Simulation summary

r2SCAN predicts that a substitutional Ag impurity at the La site (Ag(La)) in cubic La2O3 (Ia-3, #206) (24d site, 6-fold O coordination, mean distance 2.45 Å) (remark: the spin is unsure) has a no. of unpaired e⁻ (charge +3) of 1, a no. of unpaired e⁻ (charge +2) of 0.0, a no. of unpaired e⁻ (charge 0) of 0.0, a no. of unpaired e⁻ (charge -1) of 1, a no. of unpaired e⁻ (charge -2) of 0.0 and a no. of unpaired e⁻ (charge -4) of 0.0.

r2SCAN gives a substitutional Pt impurity at the Ga site (Pt(Ga)) in GaAl7N8 (Cm, #8) (chemically ordered alloy) (remark: the spin is unsure) a no. of unpaired e⁻ (charge +3) of 0.0, a no. of unpaired e⁻ (charge +2) of 1, a no. of unpaired e⁻ (charge +1) of 2, a no. of unpaired e⁻ (charge 0) of 3, a no. of unpaired e⁻ (charge -1) of 2 and a no. of unpaired e⁻ (charge -2) of 1.